Calculated properties

| Crystal | Symmetry | Case | Theory | Remark | Result |
|---|---|---|---|---|---|
| InGa3Te4 | P3m1 | Pb_Ga center (site 1 of 3), 1 of 12 replaced | PBE+D3(BJ) | doubtful: the moment doesn't fit the electron count, so bands are partly filled on this k-mesh | net μ_spin per cell 0.703 μ_B; highest spin moment of any atom 0.052 μ_B |
| HfZrGe2O8 | C2 | Sb_Ge center (site 2 of 2), 1 of 4 replaced | PBEsol | doubtful: it relaxed to a cell whose proportions differ from the given one's by over 8% | net μ_spin per cell 0.962 μ_B; highest spin moment of any atom 0.244 μ_B |
| Ga3Al5P4Sb4 | R3m | v_Ga^{0} center (site 2 of 3), 48-atom host supercell | PBE+D3(BJ) | doubtful | net μ_spin per cell 0.002 μ_B; highest spin moment of any atom 0.001 μ_B |
| HfSeTe | - | I_Te center in a sheet, I doping level: 14.3% | SCAN | doubtful | net μ_spin per cell 0.500 μ_B; highest spin moment of any atom 0.053 μ_B |
| AgP2BiS6 | - | Pb_P center (site 1 of 2) in a sheet, 1 of 6 replaced | HSE06 | doubtful | net μ_spin per cell 1 μ_B |
| InAlN2 | P3m1 | H_i^{0} center, 36-atom host supercell | HSE06 | doubtful | net μ_spin per cell 0.500 μ_B; highest spin moment of any atom 0.099 μ_B |
| InGaPAs | P3m1 | v_In^{0} center, 36-atom host supercell | LDA | doubtful | net μ_spin per cell 0.000 μ_B; highest spin moment of any atom 0.000 μ_B |
| SbAsF6 | Pm | Si substituting for As, 1 in 4 | PBE+D3(BJ) | - | net μ_spin per cell 1 μ_B |
| rhombohedral LaAlO3 | - | Fe_Al center, 1 of 8 replaced | PBE+U | - | net μ_spin per cell 5 μ_B; highest spin moment of any atom 4.173 μ_B |
| In2AsP | P3m1 | Fe_In center (next to 1 As and 3 P), 1 of 18 replaced | HSE06 | - | net μ_spin per cell 1 μ_B; highest spin moment of any atom 2.300 μ_B |
| ZnCdIn4O8 | F-43m | v_In^{0} center, 28-atom host supercell | LDA | - | net μ_spin per cell 3 μ_B; highest spin moment of any atom 0.492 μ_B |
| Ge5SiN8 | Pm | v_Ge^{0} center (site 4 of 5), 28-atom host supercell | LDA | - | net μ_spin per cell 4 μ_B; highest spin moment of any atom 1.089 μ_B |